Computed values

gas-phase reaction TeMe(nPr) → TeMe + nPr by CCSD(T)//PBE0-D3(BJ) (remark: spin-orbit coupling is treated only roughly) → bond dissociation enthalpy at 298 K 217.7 kJ/mol